[PBE] Cd2V2O7 (space group C2/m), (110) surface, 5.5 Å film: EA = 4.7 eV